DFT results

crystal  space group  functional  result
Pa2MoOs3Al8  No. 63  r²SCAN  E_f -0.46 eV atom⁻¹
UO2Br2  No. 65  r2SCAN+D4  net spin moment 0.00 μB/atom
NaH2S(SeH)  No. 4  rev-vdW-DF2  cell volume per atom 17.6 Å³ per atom
Ba2IrNbO6  No. 225  evGW0 from PBE  minimum vertical QP gap in eigenvalue-only self-consistent GW with fixed W (evGW0) 2.91 eV
KIBr2Cl2  P21/m  r2SCAN+rVV10  cell volume per atom 34.5 Å³ per atom
Ba2InO3F  P4/nmm  r2SCAN+rVV10  density 6.32 g/cc; ΔE vs. competing phases -24 meV/atom; crystal binding energy relative to isolated atoms 5.24 eV atom⁻¹
KLiHfSe3  No. 63  r²SCAN  density 5.20 g/cc; ΔE vs. competing phases 10 meV/atom; crystal binding energy relative to isolated atoms 4.28 eV atom⁻¹
LaYbIn4  No. 187  PBE  density 7.71 g/cc; ΔE vs. competing phases 18 meV/atom; crystal binding energy relative to isolated atoms 3.00 eV atom⁻¹; DOS(E_F) 0.51 per eV per atom